Ti₄AlAsN₂ (P-6m2)
functional: r2SCAN
a: 3.083 Å
cell length c: 12.63 Å
density: 5.133 g cm⁻³
average nearest-neighbour interatomic distance: 2.253 Å

Be₅ZnO₆ (P31m)
functional: PET-OMat-S (machine-learned potential)
cell volume per atom: 8 A^3/atom

BiSbO₄ (I4₁/a)
functional: DD-r2SCANH
calculated minimum direct energy gap: 4.434 eV

SrHg₂In₂ (I4/mmm), on the lattice of SrHg2Al2
functional: HSE06
remark: without LO-TO splitting
highest-frequency Γ mode without LO–TO splitting: 173 cm⁻¹

Cu2InGaS4 (I-42m)
functional: PBEsol
remark: doubtful: the gap is so narrow that the bands may be inverted
conduction-band effective mass: 0.06 m₀

BaMgN12 (F222)
functional: r2SCAN
remark: doubtful: the cell and its end members may not have kept one structure
BaN₆–MgN₆ mixing energy (Fddd endmembers as reference): 38.59 meV/atom

Zr₂CoAl₈ (P4/mmm)
functional: PBEsol
enthalpy of formation: -0.5 eV atom⁻¹

FeC2 (Pmmn)
functional: PBEsol
cell volume per atom: 7 A^3/atom